Crystal	Space group	Case	Functional	Remark	Result
tetragonal AgSrO2	P4/mmm	ε_[001] = -0.8%, uniaxial	GGA-PBEsol	without LO-TO splitting	top zone-centre optical mode 562 cm-1
Mn4InAl	Cmmm	-	GGA-PBEsol	-	density of states N(E) averaged over approximately EF ± 0.2 eV 0.967 states/eV per atom; isotropic shear modulus μ (Hill approximation) 103.7 GPa; VRH Young's modulus 264.0 GPa; isotropic Poisson ratio (VRH) 0.273; longitudinal wave velocity of the polycrystalline aggregate 6.435 km/s; polycrystalline transverse sound velocity 3.596 km/s
orthorhombic SnTiAl4O10	Amm2	-	GGA-PBEsol	without LO-TO splitting	top zone-centre optical mode 857 cm-1
orthorhombic PtIrW2	Pmm2	-	PET-OMat-S (machine-learned potential)	-	average volume per atom 15.3 Å3/atom
tetragonal LaCaSe2	P4/mmm	-	GGA-PBEsol	-	Debye temperature from elastic constants 292.4 K
triclinic GaKCs3I5	P1	-	PET-MAD-S 1.6 (machine-learned potential)	-	bulk elastic modulus 8 GPa
monoclinic InZnPd10	C2/m	-	r²SCAN	-	average volume per atom 15.1 Å3/atom
Ti2ZnSb3	P-4m2	-	r²SCAN	-	ρ × λ parallel to the c axis 38.93 10⁻¹⁶ Ω m²
orthorhombic GaPt5	Cmmm	-	DFT-LDA	-	theoretical bandgap 0.00 eV
monoclinic Mg2Ba2Te3Se	Pm	-	SevenNet-l3i5 (machine-learned potential)	-	bulk elastic modulus 38 GPa
tetragonal Al3CuRu2	P4/mmm	-	LAK	-	density of states N(E) averaged over approximately EF ± 0.4 eV 0.332 states/eV per atom
cubic Sn6SiO8	F-43m	applied [110]–[001] shear of +3.38%	r²SCAN	-	strain energy -5.117 meV atom⁻¹; shear stress component 0.691 GPa